Calculated properties

crystal, system, theory, remark, result
*NH2NH → *NHNH + *H over Mo(321), -, RPBE//rev-vdW-DF2, not checked against measurements, "reaction energy E_rxn, non-interacting separate adsorbates -0.65 eV"
the reaction Ru(C2H5)Cp(CO)2* + O* → Ru(cyclo[CCHCHCHCH])(C2H5)(CO)2* + OH* on Ru(10-11), -, RPBE//rev-vdW-DF2, this method puts whole depositions too far uphill; a ligand is bound by another atom than usual; a pose with a barely broken bond is lower, "reaction energy E_rxn, non-interacting separate adsorbates -0.49 eV"
amorphous SiO2 film surface with an areal OH density of 4.1/nm², "reaction [C6H4N3]* + MoO2Cl2 → Cl* + [C6H4N3]MoO2Cl at a full inhibitor layer of benzotriazole (bound by benzotriazole + OH* → C6H4N3* + H2O; 2.1 per nm²), less one molecule per cell,, surface cell area 1.45 nm²", ωB97M-V//r2SCAN+rVV10, not checked against measurements; one patch of a glass that a learned potential made; the reference layer relaxed to a lower form; the separated products may be too high; the slab has a lower form, reaction energy from the separated reactants to the separated products 0.79 eV
otherwise H-covered Si(001)-2×1, "reaction Si2H5* + H* → SiH2* + SiH4(g) (elimination from an adsorbed fragment; the group's SiH3 leaves with the other site's H) at neighbouring atoms of two dimers in one row (Si-Si2H5 and Si-H), 2.36 nm² cell", RPBE//r2SCAN+rVV10, not checked against measurements, "energy change of reaction, final state = separated products 0.93 eV; ΔEr to the adsorbed product state, prior to desorption 1.11 eV; product desorption energy -0.18 eV"
the reaction CH2CH* → CH2* + CH* on Co(0001), -, r2SCAN+rVV10//rev-vdW-DF2, not checked against measurements, "reaction energy E_rxn, non-interacting separate adsorbates 0.45 eV"